- AgInGeSe4 (I-4): r²SCAN + spin-orbit coupling intrinsic electron or hole concentration at 900 K 1.1e+16 per cm³
- ordered MgSnAs0.5P1.5 (C2): r²SCAN+rVV10 and r²SCAN (remark: signs depend on the cell's orientation) e14 0.07 C m⁻², e16 -0.12 C m⁻², e21 -0.09 C m⁻², e22 -0.02 C m⁻², e23 0.13 C m⁻², e25 0.07 C m⁻²
- BiAl2Se4 (P4/nnc), p-type transport: HSE06 + spin-orbit coupling 900 K Seebeck coefficient when doped to 1e+18 carriers per cubic centimeter 793 μV/K, 900 K Seebeck coefficient when doped to 1e+19 carriers per cubic centimeter 594 μV/K, 900 K Seebeck coefficient when doped to 1e+20 carriers per cubic centimeter 396 μV/K, 900 K Seebeck coefficient when doped to 1e+21 carriers per cubic centimeter 196 μV/K
- K2NaInP2 (Ibam): r²SCAN+rVV10 highest phonon frequency ω_max 293 1/cm, highest zone-center longitudinal optical phonon frequency 293 1/cm, first moment of the normalized phonon density of states 155 1/cm, θD (from mean phonon frequency) 297 K, largest gap in the vibrational density of states (VDOS) 7 1/cm, energy of zero-point lattice vibrations 28.8 meV atom⁻¹